Computed values

Formula  Theory  Remark  Exchange diffusion barrier with a surface atom [eV]
adsorbed Ir monomer on compressively strained Cu(110) (3%, biaxial)  PBEsol  not checked against measurements; the adatom is metastable, as it's lower once it enters or rearranges the surface; the adatom is partly embedded, or the surface buckles under it  0.074